First-principles data

Task: estimate the r2SCAN result for a (21-30)-oriented surface of Al3OsCa2 (P63/mmc, no. 194).
Answer: surface energy σ 1.11 J m⁻²